{"compound": "rutile germanium oxide", "space_group": "P4₂/mnm, no. 136", "system": "Arᵢ", "method": "DFT-r2SCAN", "remark": "the guest may have taken a host atom's site", "net atomic charge of Ar from Bader analysis, defect charge state +2 [e]": 0.00}